Calculated properties

## Si-I, (In_{Si} + Se_{Si}) complex, charge 0, spin 1/2, about C3v symmetry, nucleus: Si with 3 Si at 2.34 Å and 1 Se at 2.48 Å, with the most spin, mean of 3 alike
DFT-HSE06 results
remark: probably depends on the cell's size; the isotropic part lacks core polarization
²⁹Si principal hyperfine coupling constant (smallest in magnitude): -18.3 MHz
median-magnitude eigenvalue of A(²⁹Si): -18.4 MHz
²⁹Si A-tensor eigenvalue of greatest magnitude: -57.0 MHz

## V_O in a-In-Zn-O (In:Zn = 2:1), sample #8, 168 atoms
HISS + transition-state theory with r2SCAN prefactors results
remark: a learned potential made the glass; not checked against measurements; corrected for the glass's own relaxation
lg(D0 / cm² s⁻¹), charge state +2, Arrhenius fit over 100–400 °C: -0.6

## tetragonal O3SrTi, point defect Mo_{Ti}, charge -1, spin 3/2, about C4h symmetry, nucleus: Mo with 6 O at 2.02 Å, part of the defect and with the most spin
r2SCAN on HSE06 geometries results
remark: not checked against measurements; some of the distortion may be the host's own
CQ(⁹⁵Mo): -0.06 MHz

## TeZn (space group F-43m), cleavage along the (100) plane
DFT-r2SCAN results
remark: this method missed its lab check; the clean faces are a reconstruction, which may need heat to form; may depend on the slab's thickness; leaves out plastic flow and lattice trapping
lowest mode-I Griffith critical stress intensity KG among all crack-front directions: 0.245 MPa m^0.5
Griffith K_Ic for the toughest crack-front direction: 0.251 MPa m^0.5

## free-standing (0001) film of 6 cation layers cut from hexagonal (P-3m1) La2O3, Miller indices refer to a 3.9 × 3.9 × 6.1 Å cell, 2×2 supercell, clean surfaces
r2SCAN+rVV10 results
remark: not checked against measurements
mean d(M–O_3c) at the surface: 2.35 Å
mean Bader charge qB of μ_3-O at the surface: -1.37 e

## low-density a-InGaZnO4 model with ρ = 5.24 g·cm⁻³, O atom (neighbours Zn at 1.95 Å (which has 3 O), Ga at 1.97 Å (5 O), Zn at 2.02 Å (5 O), In at 2.26 Å (4 O); H at 2.12 Å; 2.12 Å from the defect) at an O vacancy with one H 3.9 Å away (charge 0; as H on metal; the missing O was bonded to 1 In, 2 Ga and 1 Zn; the metals nearest to the vacant site are In at 2.0 Å, Zn at 2.3 Å, Zn at 2.4 Å, In at 2.6 Å and Zn at 3.5 Å)
LAK on r2SCAN geometries results
remark: a learned potential made the glass; it may ionize in a larger cell; this form is never the stable one in HSE06
s contribution to the local spin moment in the PAW sphere: 0.009 electrons
p-projected spin density integrated over the atomic PAW sphere: 0.055 electrons

## aqueous oxidation of the Si-P bond of SiH2(OH)-PH2 (a cluster model of phosphorus-doped silicon) by peracetic acid, 3 further explicit waters, etchant at 1 mol/L, a second alternative to the lowest path found, multistep oxidation
PBE0-D3(BJ)/SMD//B3LYP-D4 results
remark: this method missed its lab check
Gibbs free energy barrier at 25 °C (largest rise from the reactants or any preceding minimum): 84.1 kJ mol⁻¹

## amorphous ternary oxide containing indium and zinc in a mole ratio of 1 to 2, Zn atom (neighbours O at 1.90, 1.91 and 1.93 Å; nearest metal Zn at 2.97 Å; 2.21 Å from the defect) at an O vacancy (charge +2; the missing O was bonded to 3 In and 1 Zn; nearest metals In at 2.2 Å, Zn at 2.2 Å, In at 2.5 Å, In at 2.5 Å and Zn at 3.2 Å)
LAK on r2SCAN geometries results
remark: such values missed their lab check; a learned potential made the glass; includes a lasting rearrangement of the glass
electric quadrupole interaction constant C_Q(⁶⁷Zn): 49.4 MHz
quadrupolar asymmetry parameter ηQ: 0.22

## gaseous Ni(CO)2(NCMe), name: (acetonitrile)dicarbonylnickel
ωB97X-D3(BJ) results
ZPVE: 1.730 eV

## monoclinic ZrO2 (space group P21/c), Os on Zr's site, charge +1, spin 3/2, about C1 symmetry, nucleus: O with 1 Os at 2.03 Å and 3 Zr at 2.19 to 2.35 Å, 2.03 Å from the atom with the most spin
PBEsol on HSE06 geometries results
isotropic ¹⁷O hyperfine constant A_iso: -2.44 MHz
¹⁷O anisotropic hfi parameter (A∥ − a)/2: 2.89 MHz
nuclear quadrupole coupling constant of ¹⁷O: -2.99 MHz
local spin population from Voronoi analysis: 0.110 electrons

## TiSi2 (space group Cmcm), C49 structure, axes a < c < b, in shear on (010) along [001], other stresses relaxed
DFT-r2SCAN results
strain perpendicular to the slip plane at a shear strain of 18.5%: 3.3 %
strain perpendicular to the slip plane at a shear strain of 19.2%: 3.6 %
strain perpendicular to the slip plane at a shear strain of 20.1%: 4.0 %
strain perpendicular to the slip plane at a shear strain of 21%: 4.5 %

## a-InGaZnO (In:Ga:Zn = 2:1:2), O atom (of those within 4 Å) whose 1s level changes most at an O vacancy (charge +2)
r2SCAN ΔSCF results
remark: not checked against measurements; a learned potential made the glass; without the cell's charged background, about 0.2 eV higher per unit of positive charge; some sites include a lasting rearrangement of the glass
O 1s BE shift vs. the defect-free film's O mean (average of 31 sites): 0.36 eV
Eb(O 1s, lowest of 31 sites) − Eb(O 1s, defect-free film mean): -0.72 eV
O 1s core-level shift (CLS) from the mean O 1s BE of the defect-free film, maximum across 31 sites: 1.08 eV
average O 1s BE shift for the 3 sites with 2 In and 1 Ga nearest neighbors (vs. the O mean in the defect-free film): 0.41 eV
O 1s core-level shift (CLS) averaged over the 5 sites with 2 In, 1 Ga and 1 Zn as bonded neighbours, referenced to the mean O binding energy in the defect-free film: 0.54 eV
average O 1s BE shift for the 3 sites with 2 In and 2 Zn nearest neighbors (vs. the O mean in the defect-free film): -0.06 eV

## Si3H8* dissociation to SiH3SiH2SiH2* + H* over Si-precovered, Si-terminated tetragonal WSi2(112) (9.6 adatoms/nm²), slab cell with a surface area of 1.24 nm²
RPBE//rev-vdW-DF2 results
remark: not checked against measurements; the surface itself rearranges
reaction energy at infinite separation of the adsorbed species: -0.90 eV

## clean Si0.5Ge0.5(001)(2×1), band of the wag of BH2 bonded to Si (one mode per cell) at the reacting site after the step BH3(g) → BH2* + H* (at the two atoms of one dimer (bare Si and bare Si)), 2.5 nm² per periodic cell
r2SCAN+rVV10 results
remark: the product may have lower forms
ω_harm: 856 cm⁻¹
harmonic frequency ω of the deuterated analog (D for H): 663 cm⁻¹

## clean (100) face of germanium with p(2×2)-ordered buckled dimers, band of the symmetric C-H stretch of CH3 bonded to N (5 modes per cell) at the reacting site after the step Hf(NMe2)4 → Hf(NMe2)3* + NMe2*, 1.3 nm² per periodic cell
DFT-PBEsol results
remark: another conformer than in r2SCAN+rVV10; the product may have lower forms
average length of the stretching bonds: 1.111 Å

## an extra P atom in amorphous NbN, relaxed from the largest voids, mean over sites
DFT-r2SCAN results
remark: this method missed its lab check; a learned potential made the glass; the glass settled further at some sites; single hops understate the barrier to diffusion
minimum single-hop barrier: 1.26 eV
solution energy at the easiest hop's saddle against bulk P: 2.02 eV

## aqueous [Ta(C6H5O)(OH)5]⁻, octahedral, singlet, ligand bound by 1 phenolic O; ligand, in any protonation state: phenolate
ωB97M-V/SMD//B3LYP-D4 with no outer waters results
Wiberg index for Ta bonding to the phenolic O of the ligand: 0.69
min. Ta–O(hydroxo) Wiberg bond order (WBO): 0.69
greatest Wiberg bond index from Ta to a hydroxido ligand: 0.80

## attack of water on SiF3-OZr(OH)3 (a cluster representing zirconium silicate) that breaks the Si–O bond in aqueous solution, neat H₂O, associative path, 3 added explicit H₂O
ωB97M-V/C-PCM//B3LYP-D4 results
remark: this method missed its lab check; the metal has fewer neighbors than in many solids, so may react far more easily than its film; the metal may hold too few waters; forms with a further bridge, which can be much lower, were left out
Gibbs free energy barrier at 25 °C (largest rise from the reactants or any preceding minimum): 46.9 kJ mol⁻¹
log10 of the Eyring rate constant per bond (s⁻¹) in pure water at 25 °C: 4.6

## Br-modified a-HfO2 (O → 2 Br, 0.8 per nm²), initially bare, recoil ejection of HfBr from the surface, 20.77 eV recoil along the outward surface normal applied to HfBr as a unit, bridging ligands included, 5 Hf-O and 1 Br-Hf surface bonds, Hf 1.65 Å beneath the topmost atom, 1.19 nm² supercell, T = 0 K, single MD trajectory, fragment taken as the kicked atoms with any ligands carried along, less any that detached
r2SCAN molecular dynamics results
remark: a learned potential made the glass
peak restoring force F_max on the ejecting fragment: 6.30 eV/Å
upward displacement of the departing fragment at the peak retarding force: 2.77 Å

## wurtzite-phase AlN (0001) layer between two grounded Ti-terminated TiN (111) contacts, 8 cation planes thick, rock-salt TiN strained to fit the film, abrupt single-domain model, with 1/3 N removed for each outermost cation at its top interface, polarized away from the top interface
r2SCAN+rVV10 results
remark: not checked against measurements
out-of-plane polarization Pz of the film's central structure, evaluated at zero field with the nonpolar layered hexagonal phase as the reference: 138.3 μC/cm²
D at the film center: 141.3 μC/cm²
out-of-plane strain at the film center relative to bulk with the same in-plane lattice parameters: 0.2 %
average out-of-plane polar off-centering of cations relative to anions in the bulk: 0.59 Å

## amorphous In-Ga oxide (In:Ga = 2:1), O atom (of a hydroxyl; neighbours In at 2.19 Å (which has 6 O), In at 2.20 Å (6 O), In at 2.34 Å (4 O); H at 0.974 Å; 0.97 Å from the defect) at interstitial H (charge -1; as a hydroxyl; nearest metals In at 2.5 Å, Ga at 2.6 Å, In at 2.6 Å, In at 2.7 Å and In at 3.3 Å)
DFT-r2SCAN results
remark: such values missed their lab check; a learned potential made the glass; metals trap two of the electrons, and in HSE06 such forms are almost never as stable as charge +1
¹⁷O NMR quadrupolar coupling parameter C_Q: -5.63 MHz
quadrupolar asymmetry parameter ηQ: 0.57

## (0001)-oriented β-Si3N4 covered by OH and NH species at respective areal densities of 6.0 and 6.0 per nm², etch step (*N)2(*NH)SiF + HF(g) → (*N)(*NH)SiF2 + *NH (HF breaking the Si-N back bond (to *N)), A_cell = 1.50 nm²
HSE06-D3(BJ)//r2SCAN+rVV10 with a ωB97M-V cluster correction results
remark: r2SCAN+rVV10 missed its lab check on barriers; a higher saddle may lie on the way; the saddle may be that of another motion; the surface is metastable, as it has a lower form
ΔE‡ relative to the adsorbed reactants: 1.34 eV

## MgO (space group Fm-3m), point defect Ni_{Mg}, spin-polarized, total moment 0 μB at charge state +2 and 1 μB at charge state +1
DD-r2SCAN results
remark: a lower electronic state was found; such values missed their lab check
emission linewidth at 0 K for electron capture by the +2 charge state: 0.74 eV

## bare (110) face of In0.5Ga0.5As, C atom (in C2H6Ga; bonded to 3 H and Ga; one of 2 alike) of reacted GaMe3 (split into C2H6Ga (on As) and CH3 (on Ga)), adsorbed at an areal density of 0.69/nm²
PBEsol ΔSCF on r2SCAN+rVV10 geometries results
remark: not checked against measurements; the alloy is an ordered stand-in; other products may be lower
shift in carbon 1s binding energy from that of carbon bonded to 3 H and Ga in trimethylgallium vapour: -0.97 eV